## CdSn3O4 [P21/m], N substituting for O (site 1 of 4), 1 in 16
HSE06+D3(BJ) results
remark: doubtful: it includes the strain energy of another functional's geometry
substitutional energy: 4.13 eV

## Sn2Hg3Ag4Se9 [P1], point defect Au_Hg (site 1 of 3), sublattice concentration 1/6
SOGGA results
remark: doubtful: it includes the strain energy of another functional's geometry
substitutional energy: 0.82 eV

## CuAuSrGe2 [I-4m2]
HSE06 results
computed electronic band gap: 0.00 eV

## BaPdInSn2, (100) film, about 10 Å thick (on the ordered crystal's own axes)
HSE12s+SOC results
vacuum work function: 3.65 eV